Calculated properties

With hybrid DFT (HSE06), we obtain for Mg on Si's site next to interstitial H in 4H-SiC (space group P63mc) (4H polytype, charge 0, spin 1/2, on the quasi-cubic site of Si, about C1 symmetry, nucleus: Mg with 1 H at 1.75 Å and 5 C at 2.00 to 2.60 Å, part of the defect, 2.07 Å from the atom with the most spin) a net spin on the atom (in its Voronoi cell) of 0.050 electrons, a net s spin on the atom (in its PAW sphere) of -0.003 electrons, a net p spin on the atom (in its PAW sphere) of 0.021 electrons and a net d spin on the atom (in its PAW sphere) of 0.007 electrons.

Calculations on the aluminum–boron complex (Al(Si)–B(Si)) in Si (charge -1, spin 1/2, about C3v symmetry, nucleus: Si with 4 Si at 2.36 to 2.40 Å, 3.61 Å from the atom with the most spin, mean of 3 alike) with hybrid DFT (HSE06) (remark: probably depends on the cell's size) yield a net spin on the atom (in its Voronoi cell) of 0.046 electrons, a net s spin on the atom (in its PAW sphere) of 0.003 electrons, a net p spin on the atom (in its PAW sphere) of 0.020 electrons and a net d spin on the atom (in its PAW sphere) of 0.001 electrons.

With r2SCAN on HSE06 geometries, we obtain for the carbon–fluorine complex (C(O)–F(O)) in baddeleyite-type HfO₂ (charge +2, spin 1/2, on the O site with 3 Hf at a mean 2.08 Å and the O site with 3 Hf at a mean 2.08 Å, about C1 symmetry, nucleus: Hf with 5 O at 2.09 to 2.16 Å, 1 C at 2.20 Å and 1 F at 2.25 Å, 2.2 Å from the atom with the most spin) a net spin on the atom (in its Voronoi cell) of 0.026 electrons.

Calculations on the arsenic–oxygen complex (As(Si)–Oᵢ) in alpha-quartz O₂Si (charge 0, spin 1/2, about C1 symmetry, nucleus: Si with 4 O at 1.61 to 1.62 Å, 3.02 Å from the atom with the most spin) with DD-PBE0 on HSE06 geometries yield a net spin on the atom (in its Voronoi cell) of 0.000 electrons.

With PBEsol on HSE06 geometries, we obtain for the carbon–vacancy complex (C(Si)–Va(N)) in β-N₄Si₃ (space group P6₃/m, no. 176) (charge -2, spin 1/2, on the N site with 3 Si at a mean 1.74 Å, about C1 symmetry, nucleus: Si with 4 N at 1.72 to 1.73 Å, 2.59 Å from the atom with the most spin) a net spin on the atom (in its Voronoi cell) of 0.022 electrons.